| Compound | Symmetry | System | Method | Remark | Result |
|---|---|---|---|---|---|
| Al5Ti4 | I4/mmm, #139 | (110) face, 12.2 Å film | EAM (force field) | - | surface formation energy 1.30 J m-2 |
| CuNiCo2 | I-4m2, #119 | (100) face, 7.0 Å film | HSE06 | doubtful: it includes the strain energy of another functional's geometry | surface formation energy 1.66 J m-2 |
| ZnRhTi | P-3m1, #164 | (11-20) face, 4.3 Å film | PET-MAD-S 1.6 (machine-learned potential) | - | surface formation energy 1.65 J m-2 |
| BiPdMg2 | P4/mmm, #123 | neutral Pd(Mg), 32-atom cell, from the pure elements | r2SCAN | - | E_form 0.20 eV |